Simulation summary

## Ta2PdSi2 (P4/mbm, tetragonal), at the lattice parameters of Hf2PdSi2
r²SCAN results
mean NN distance: 2.527 Å
average nearest-neighbor distance at the 15-coordinate Ta site: 3.031 Å

## Mg4Sn3 (Immm, orthorhombic), +5.4% shear deformation between [100] and [010]
r²SCAN results
mean NN distance: 3.066 Å
d_min(Mg–first shell): 3.019 Å
largest Mg–ligand distance in the first coordination shell: 3.341 Å

## Ga4B3P7 (R3), on the lattice of Ga4B3As7
HSE results
mean NN distance: 2.169 Å
mean distance between the P site and its first-shell neighbors: 2.147 Å

## CaCdOS (P63mc, hexagonal), at the lattice parameters of CaZnOS
GGA-PBEsol results
mean NN distance: 2.203 Å
mean distance between the Cd site and its first-shell neighbors: 2.067 Å

## TiCoSn (P-62m), on the lattice of ZrCoSn
r²SCAN results
mean NN distance: 2.657 Å
average nearest-neighbor distance at the 11-coordinate Ti site: 2.934 Å

## Si2Ge (P63/mmc), on the lattice of Ni2Ge
r²SCAN results
mean NN distance: 2.371 Å
mean distance between the Si site and its first-shell neighbors: 2.565 Å

## Rb3ReO4 (Imm2, orthorhombic), uniaxial ε_[001] = +2.4%, ε⊥ = 0
GGA-PBEsol results
mean NN distance: 2.160 Å
d_min(Re–first shell): 1.797 Å
largest Re–ligand distance in the first coordination shell: 1.820 Å

## BaCd2P2 (P-3m1, trigonal), +3% (11-20) biaxial strain, out-of-plane dimension fixed
r²SCAN results
mean NN distance: 2.825 Å
d_min(Cd–first shell): 2.698 Å
largest Cd–ligand distance in the first coordination shell: 2.814 Å

## Hf4Mn (I4/m, tetragonal), at the lattice parameters of Ta4Mn
r²SCAN results
mean NN distance: 2.609 Å
average nearest-neighbor distance at the 14-coordinate Hf site: 2.989 Å

## Nb2MnIn (P4/mmm, tetragonal), -1.5% (001) biaxial strain, out-of-plane dimension fixed
r²SCAN results
mean NN distance: 2.669 Å
d_min(In–first shell): 2.911 Å
largest In–ligand distance in the first coordination shell: 3.103 Å

## CdSe (Fm-3m), +5.4% shear strain between [110] and [001]
r²SCAN results
mean NN distance: 2.846 Å
d_min(Cd–first shell): 2.846 Å
largest Cd–ligand distance in the first coordination shell: 2.846 Å

## Sn3Cd2SeTe4 (R3m), on the lattice of Sn3Zn2SeTe4
GGA-PBEsol results
mean NN distance: 2.959 Å
average nearest-neighbor distance at the 6-coordinate Cd site: 2.949 Å

## Fe2NiB (I-4, tetragonal), uniaxial ε_[001] = +1%, ε⊥ = 0
r²SCAN results
mean NN distance: 2.133 Å
d_min(B–first shell): 2.118 Å
largest B–ligand distance in the first coordination shell: 2.242 Å

## Ca2Au5Al2 (P4/mmm), +1% biaxial strain in the (100) plane, other dimensions held
r²SCAN results
mean NN distance: 2.730 Å
d_min(Au–first shell): 2.531 Å
largest Au–ligand distance in the first coordination shell: 3.273 Å

## Sc4PtCdAlGa (R3m, rhombohedral), at the lattice parameters of Sc4PtZnAlGa
r²SCAN results
mean NN distance: 2.783 Å
average nearest-neighbor distance at the 14-coordinate Cd site: 3.099 Å

## TaGaF3 (Pm-3m, cubic), at the lattice parameters of VGaF3
r²SCAN results
mean NN distance: 2.228 Å
average nearest-neighbor distance at the 6-coordinate Ta site: 2.058 Å

## Ga6N2P3As (P3m1, trigonal), +4.5% shear deformation between [1-100] and [0001]
r²SCAN results
mean NN distance: 2.172 Å
d_min(P–first shell): 2.283 Å
largest P–ligand distance in the first coordination shell: 2.352 Å

## Co2PdSiO4 (Fmm2, orthorhombic), +3% (001) biaxial strain, out-of-plane dimension fixed
r²SCAN results
mean NN distance: 1.820 Å
d_min(O–first shell): 1.644 Å
largest O–ligand distance in the first coordination shell: 1.658 Å

## Rb3RhO4 (I4/mmm, tetragonal), uniaxial ε_[100] = -3%, ε⊥ = 0
r²SCAN results
mean NN distance: 2.227 Å
d_min(O–first shell): 1.848 Å
largest O–ligand distance in the first coordination shell: 1.848 Å

## InTe (Fm-3m), +2% uniaxial strain along [110], other dimensions held
r²SCAN results
mean NN distance: 3.116 Å
d_min(Te–first shell): 3.116 Å
largest Te–ligand distance in the first coordination shell: 3.147 Å

## Sn3SeTe2 (C2/c, monoclinic), -2.4% (001) biaxial strain, out-of-plane dimension fixed
r²SCAN results
mean NN distance: 3.024 Å
d_min(Sn–first shell): 2.985 Å
largest Sn–ligand distance in the first coordination shell: 3.175 Å

## Cr2Rh3 (I4/mmm, tetragonal), +4.5% shear deformation between [110] and [001]
r²SCAN results
mean NN distance: 2.509 Å
d_min(Rh–first shell): 2.497 Å
largest Rh–ligand distance in the first coordination shell: 2.920 Å

## Cr4PdAlS8 (F-43m, cubic), AFM ↑↑↓↓
GGA-PBEsol results
mean NN distance: 2.305 Å

## ReB3 (rhenium triboride) (R-3m, rhombohedral), +3% (0001) biaxial strain, out-of-plane dimension fixed
r²SCAN results
mean NN distance: 1.873 Å
d_min(B–first shell): 1.746 Å
largest B–ligand distance in the first coordination shell: 1.840 Å

## Sr3GeO (Pnma, orthorhombic), +1.5% (001) biaxial strain, out-of-plane dimension fixed
r²SCAN results
mean NN distance: 2.715 Å
d_min(O–first shell): 2.587 Å
largest O–ligand distance in the first coordination shell: 2.608 Å

## PtLi7 (Fm-3m), +3% biaxial strain in the (001) plane, other dimensions held
r²SCAN results
mean NN distance: 2.840 Å
d_min(Li–first shell): 2.840 Å
largest Li–ligand distance in the first coordination shell: 2.882 Å

## CsVCl3 (cesium trichlorovanadate(II)) (P63/mmc, hexagonal), +1.5% (0001) biaxial strain, out-of-plane dimension fixed
r²SCAN results
remark: doubtful: the run may have ended in a false, metastable or unconverged electronic or spin state
mean NN distance: 2.710 Å
d_min(Cl–first shell): 2.465 Å
largest Cl–ligand distance in the first coordination shell: 2.465 Å

## V3SnO8 (P2, monoclinic), +2.25% (100) biaxial strain, out-of-plane dimension fixed
r²SCAN results
mean NN distance: 1.880 Å
d_min(V–first shell): 1.825 Å
largest V–ligand distance in the first coordination shell: 2.149 Å

## ScPb2TaO6 (P4/mbm, tetragonal), uniaxial ε_[100] = -3%, ε⊥ = 0
HSE results
mean NN distance: 2.081 Å
d_min(O–first shell): 1.977 Å
largest O–ligand distance in the first coordination shell: 2.141 Å

## V2Zr2Se7Te (Pm), on the lattice of Hf2Zr2Se7Te
r²SCAN+D3(BJ) results
mean NN distance: 2.614 Å
average nearest-neighbor distance at the 6-coordinate V site: 2.617 Å

## Ru3Pt (Imm2), +1.5% shear strain between [100] and [010]
r²SCAN results
mean NN distance: 2.640 Å
d_min(Ru–first shell): 2.633 Å
largest Ru–ligand distance in the first coordination shell: 2.735 Å

## CoAuAg4Sn6 (P-3m1, trigonal), at the lattice parameters of CoAuCu4Sn6
r²SCAN results
mean NN distance: 2.604 Å
average nearest-neighbor distance at the 8-coordinate Ag site: 2.700 Å